Calculated properties

At the GGA-PBE level, Zr$_{2}$HfS$_{5}$Se (P3m1) (+2.25% shear, axes [1-100] and [11-20]) shows a calculated bandgap of 0.21 eV.
According to GGA-PBEsol, Pt$_{2}$Co$_{3}$W$_{5}$ (P4/mmm) (+4.5% shear, axes [001] and [100]) has a calculated bandgap of 0.00 eV.
According to SevenNet-l3i5 (machine-learned potential), CoIrRu (P3m1) has a compression modulus of 259 GPa.
According to DFT-LDA, Na$_{6}$SiWO$_{8}$ (P2) (biaxially strained by -0.5% in the (100) plane) (remark: doubtful) has a hole conductivity effective mass (directional harmonic mean) of 2.796 m_0.